First-principles data

At the PBEsol level, Ag1 F4 Li3 (space group Im-3m) (remark: doubtful: the cell and its end members may not have kept one structure) shows an alloy formation enthalpy from the Pm-3m parent compounds AgF and LiF of 135.5 meV atom⁻¹.